homogeneous gas reaction in which RuCl2(CO)2 oxidatively adds SiH2Cl2 to afford Ru(SiH2Cl)Cl3(CO)2 | ωB97X-D3(BJ) | atomic charge of Ru in the first reactant from Hirshfeld population analysis 0.47 e | R_Si–Cl (reacting bond in reactant 2) 2.04 Å | Si-Cl Mayer BO (reacting bond, reactant 2) 1.18 | Si Hirshfeld charge (reactant 2) 0.35 e
the gas-phase oxidative addition Ru(cymene) + CH3OH → RuH(cymene)(CH3O), cymene: p-cymene | ωB97X-V | atomic charge of Ru in the first reactant from Hirshfeld population analysis 0.19 e
homogeneous gas reaction in which RuCl2(CO)2 oxidatively adds H2O to afford RuH(OH)Cl2(CO)2 | ωB97X-D3(BJ) | atomic charge of Ru in the first reactant from Hirshfeld population analysis 0.47 e | R_O–H (reacting bond in reactant 2) 0.96 Å | O-H Mayer BO (reacting bond, reactant 2) 1.00 | O Hirshfeld charge (reactant 2) -0.33 e